Calculated properties

- B2 ScZn: DFT-r2SCAN shear modulus μ 50 GPa, Young's modulus E 126 GPa
- Ta4InC2 [Cmcm]: DFT-r2SCAN shear modulus μ 87 GPa, Young's modulus E 230 GPa
- La$_4$CoNi [P2$_1$/m]: DFT-r2SCAN shear modulus μ 13 GPa, Young's modulus E 34 GPa
- clinopyroxene zinc metasilicate: DFT-r2SCAN shear modulus μ 52 GPa, Young's modulus E 130 GPa
- rubidium hexaboride [Pm$\bar{3}$m]: DFT-r2SCAN shear modulus μ 119 GPa, Young's modulus E 277 GPa
- Pb$_2$OF$_2$ [P4$_2$/nmc]: DFT-r2SCAN shear modulus μ 18 GPa, Young's modulus E 46 GPa
- Pd2Au [Immm]: DFT-r2SCAN shear modulus μ 39 GPa, Young's modulus E 110 GPa
- sodium perrhenate [I4$_1$/a]: r²SCAN+rVV10 shear modulus μ 19 GPa, Young's modulus E 50 GPa